DFT results

Within ωB97X-D3(BJ), gaseous Ta(SiCl2I)I4 is found to have a μ of 0.37 D.
Within PBE0-D3(BJ), gaseous GeCl4(OMe2) is found to have a μ of 1.82 D, an energy of the highest occupied molecular orbital of -7.68 eV, a calculated ε_LUMO − ε_HOMO of 5.32 eV, a zero-point correction of 227.5 kJ mol⁻¹, a S° at T = 298 K of 487 J/(mol K) and a harmonic IR peak position of the most intense band of 456 cm^-1.
Within scalar-relativistic r2SCAN, the S + Ta system (two neutral atoms in free space) (lowest electronic state located, positive if the negative end points away from Ta) is found to have a net electric dipole at a pair distance of 0.25 Å of 1.83 D, a net electric dipole at a pair distance of 0.3 Å of -0.10 D, a net electric dipole at a pair distance of 0.35 Å of -1.30 D, a net electric dipole at a pair distance of 0.4 Å of -3.23 D, a net electric dipole at a pair distance of 0.45 Å of -0.46 D and a net electric dipole at a pair distance of 0.5 Å of -0.44 D.
Within PBE0-D3(BJ), gaseous Mg(acac)2(OMe2) (acac: acetylacetonato) is found to have a μ of 2.71 D, an energy of the highest occupied molecular orbital of -6.18 eV, a calculated ε_LUMO − ε_HOMO of 5.44 eV, a zero-point correction of 808.8 kJ mol⁻¹, a S° at T = 298 K of 668 J/(mol K) and a harmonic IR peak position of the most intense band of 1664 cm^-1.
Within ωB97M-V without VV10//ωB97X-D3(BJ), gaseous HfCp2(OMe) (name: bis(cyclopentadienyl)(methoxo)hafnium) is found to have a dipole moment μ of 0.68 D.
gaseous Al(C2H5)2F was studied in PBE0-D3(BJ), where its molecular dipole moment equals 1.93 D, its HOMO level equals -7.25 eV, its calculated HOMO–LUMO separation equals 6.72 eV, its vibrational zero-point energy equals 345.2 kJ mol⁻¹ and its standard-state entropy at 298 K equals 398 J/(mol K).
gaseous Ti(SMe)4 was studied in PBE0-D3(BJ), where its μ equals 0.85 D, its energy of the highest occupied molecular orbital equals -6.94 eV, its calculated ε_LUMO − ε_HOMO equals 4.52 eV, its zero-point correction equals 409.5 kJ mol⁻¹, its S° at T = 298 K equals 563 J/(mol K) and its harmonic IR peak position of the most intense band equals 449 cm^-1.
Within ωB97M-V without VV10//ωB97X-D3(BJ), gaseous ZrCl(OEt) (name: chloro(ethoxo)zirconium) (remark: a ground state's spin is unsure) is found to have a dipole moment μ of 3.25 D.
the Ga + Y system (two neutral atoms in free space) (lowest electronic state located, positive if the negative end points away from Y) was studied in scalar-relativistic r2SCAN, where its net electric dipole at a pair distance of 2.2 Å equals 3.31 D and its net electric dipole at a pair distance of 2.4 Å equals 1.96 D.
gaseous AlH2(CF3) was studied in PBE0-D3(BJ), where its μ equals 2.35 D, its energy of the highest occupied molecular orbital equals -8.79 eV, its calculated ε_LUMO − ε_HOMO equals 6.57 eV, its zero-point correction equals 69.1 kJ mol⁻¹, its S° at T = 298 K equals 336 J/(mol K) and its harmonic IR peak position of the most intense band equals 756 cm^-1.
Within PBE0-D3(BJ), gaseous SiI3N(C(CH3)(NCH3))(CH3) is found to have a molecular dipole moment of 7.55 D, a HOMO level of -6.57 eV, a calculated HOMO–LUMO separation of 5.02 eV, a vibrational zero-point energy of 357.1 kJ mol⁻¹ and a standard-state entropy at 298 K of 532 J/(mol K).
Within scalar-relativistic r2SCAN, the Ar + Sc system (two neutral atoms in free space) (lowest electronic state located, positive if the negative end points away from Sc) is found to have a net electric dipole at a pair distance of 1.8 Å of -1.75 D, a net electric dipole at a pair distance of 2 Å of -2.78 D, a net electric dipole at a pair distance of 2.2 Å of -3.41 D, a net electric dipole at a pair distance of 2.4 Å of -2.72 D, a net electric dipole at a pair distance of 2.6 Å of -2.48 D and a net electric dipole at a pair distance of 2.8 Å of -2.14 D.
an isolated pair of neutral Ca and Sn atoms (lowest electronic state found, positive if the Sn end is positive) was studied in scalar-relativistic r2SCAN, where its net electric dipole at a pair distance of 0.25 Å equals 1.98 D, its net electric dipole at a pair distance of 0.3 Å equals 3.58 D, its net electric dipole at a pair distance of 0.35 Å equals 2.07 D, its net electric dipole at a pair distance of 0.4 Å equals -3.09 D, its net electric dipole at a pair distance of 0.45 Å equals -3.41 D and its net electric dipole at a pair distance of 0.5 Å equals -3.45 D.
Within scalar-relativistic r2SCAN, the C + Ge system (two neutral atoms in free space) (lowest electronic state located, positive if the negative end points away from Ge) is found to have a net electric dipole at a pair distance of 0.125 Å of -1.35 D, a net electric dipole at a pair distance of 0.15 Å of -0.87 D, a net electric dipole at a pair distance of 0.2 Å of 0.42 D, a net electric dipole at a pair distance of 0.25 Å of 1.55 D, a net electric dipole at a pair distance of 0.3 Å of 2.59 D and a net electric dipole at a pair distance of 0.35 Å of 3.45 D.
Within PBE0-D3(BJ), gaseous ScCl3(PMe3) is found to have a μ of 5.98 D, an energy of the highest occupied molecular orbital of -8.20 eV, a calculated ε_LUMO − ε_HOMO of 6.61 eV, a zero-point correction of 310.1 kJ mol⁻¹, a S° at T = 298 K of 489 J/(mol K) and a harmonic IR peak position of the most intense band of 446 cm^-1.
gaseous AlMe(NCO) (name: (isocyanato)(methyl)aluminium) was studied in ωB97M-V without VV10//ωB97X-D3(BJ), where its dipole moment μ equals 2.86 D.
Within PBE0-D3(BJ), gaseous ScCl2(NMe2) is found to have a μ of 3.29 D, an energy of the highest occupied molecular orbital of -6.98 eV, a calculated ε_LUMO − ε_HOMO of 4.74 eV, a zero-point correction of 220.3 kJ mol⁻¹, a S° at T = 298 K of 399 J/(mol K) and a harmonic IR peak position of the most intense band of 465 cm^-1.
Within ωB97M-V without VV10//ωB97X-D3(BJ), gaseous BCl(NEtMe) (name: chloro(ethylmethylamido)boron) is found to have a dipole moment μ of 2.98 D.
Within PBE0-D3(BJ), gaseous Sb(SiMe3)3 is found to have a μ of 1.35 D, an energy of the highest occupied molecular orbital of -5.94 eV, a calculated ε_LUMO − ε_HOMO of 5.60 eV, a zero-point correction of 880.4 kJ mol⁻¹, a S° at T = 298 K of 689 J/(mol K) and a harmonic IR peak position of the most intense band of 842 cm^-1.
Within ωB97M-V without VV10//ωB97X-D3(BJ), gaseous CHF2OCH3 (name: difluoromethyl methyl ether) is found to have a dipole moment μ of 1.19 D and a static electronic polarizability (α_xx + α_yy + α_zz)/3 of 5.05 Å³.
gaseous MoO2Br2 was studied in ωB97X-D3(BJ), where its μ equals 1.25 D.
Within PBE0-D3(BJ), gaseous Pt(CH3)3Cp is found to have a molecular dipole moment of 1.58 D, a HOMO level of -6.34 eV, a calculated HOMO–LUMO separation of 6.05 eV, a vibrational zero-point energy of 511.5 kJ mol⁻¹ and a standard-state entropy at 298 K of 459 J/(mol K).
Within scalar-relativistic r2SCAN, the O + K system (two neutral atoms in free space) (lowest electronic state located, positive if the negative end points away from K) is found to have a net electric dipole at a pair distance of 0.8 Å of -0.09 D, a net electric dipole at a pair distance of 0.9 Å of 0.39 D, a net electric dipole at a pair distance of 1 Å of 0.85 D, a net electric dipole at a pair distance of 1.1 Å of 1.05 D, a net electric dipole at a pair distance of 1.2 Å of 1.39 D and a net electric dipole at a pair distance of 1.3 Å of 2.22 D.
Within scalar-relativistic r2SCAN, the Si + Fe system (two neutral atoms in free space) (lowest electronic state located, positive if the negative end points away from Fe) is found to have a net electric dipole at a pair distance of 1.1 Å of 2.56 D, a net electric dipole at a pair distance of 1.2 Å of -0.87 D, a net electric dipole at a pair distance of 1.3 Å of -0.32 D, a net electric dipole at a pair distance of 1.4 Å of 0.28 D, a net electric dipole at a pair distance of 1.5 Å of 0.81 D and a net electric dipole at a pair distance of 1.6 Å of 1.20 D.
Within scalar-relativistic r2SCAN, the Kr + Sb system (two neutral atoms in free space) (lowest electronic state located, positive if the negative end points away from Sb) is found to have a net electric dipole at a pair distance of 0.7 Å of -3.14 D, a net electric dipole at a pair distance of 0.8 Å of -3.71 D, a net electric dipole at a pair distance of 0.9 Å of -3.63 D, a net electric dipole at a pair distance of 1 Å of -3.83 D, a net electric dipole at a pair distance of 1.1 Å of -4.14 D and a net electric dipole at a pair distance of 1.2 Å of -4.44 D.
Within scalar-relativistic r2SCAN, the Al + Mo system (two neutral atoms in free space) (lowest electronic state located, positive if the negative end points away from Mo) is found to have a net electric dipole at a pair distance of 1.8 Å of 2.16 D, a net electric dipole at a pair distance of 2 Å of 0.86 D, a net electric dipole at a pair distance of 2.2 Å of 1.09 D and a net electric dipole at a pair distance of 2.4 Å of 1.28 D.
gaseous GeMe3(OSiH3) (name: trimethyl(siloxy)germane) was studied in ωB97M-V without VV10//ωB97X-D3(BJ), where its dipole moment μ equals 2.15 D.
Within PBE0-D3(BJ), gaseous Co(mmp)2 (mmp: 1-methoxy-2-methyl-2-propoxo) (remark: a ground state's spin is unsure) is found to have a μ of 0.00 D, an energy of the highest occupied molecular orbital of -5.91 eV, a calculated ε_LUMO − ε_HOMO of 5.12 eV, a zero-point correction of 835.1 kJ mol⁻¹, a S° at T = 298 K of 593 J/(mol K) and a harmonic IR peak position of the most intense band of 1000 cm^-1.
Within ωB97X-D3(BJ), gaseous RuClF4 is found to have a μ of 0.94 D.
Within scalar-relativistic r2SCAN, the Br + Ta system (two neutral atoms in free space) (lowest electronic state located, positive if the negative end points away from Ta) is found to have a net electric dipole at a pair distance of 0.35 Å of 0.82 D, a net electric dipole at a pair distance of 0.4 Å of 0.30 D, a net electric dipole at a pair distance of 0.45 Å of 2.34 D, a net electric dipole at a pair distance of 0.5 Å of -2.41 D, a net electric dipole at a pair distance of 0.6 Å of -4.15 D and a net electric dipole at a pair distance of 0.7 Å of -3.91 D.
the F + Te system (two neutral atoms in free space) (lowest electronic state located, positive if the negative end points away from Te) was studied in scalar-relativistic r2SCAN, where its net electric dipole at a pair distance of 0.5 Å equals 1.96 D, its net electric dipole at a pair distance of 0.6 Å equals 1.72 D, its net electric dipole at a pair distance of 0.7 Å equals -1.85 D, its net electric dipole at a pair distance of 0.8 Å equals -3.60 D, its net electric dipole at a pair distance of 0.9 Å equals -3.94 D and its net electric dipole at a pair distance of 1 Å equals -3.16 D.
Within scalar-relativistic r2SCAN, the Cl + Cd system (two neutral atoms in free space) (lowest electronic state located, positive if the negative end points away from Cd) is found to have a net electric dipole at a pair distance of 0.25 Å of -0.46 D, a net electric dipole at a pair distance of 0.3 Å of -0.52 D, a net electric dipole at a pair distance of 0.35 Å of -1.88 D, a net electric dipole at a pair distance of 0.4 Å of -3.54 D, a net electric dipole at a pair distance of 0.5 Å of -2.77 D and a net electric dipole at a pair distance of 0.6 Å of -2.36 D.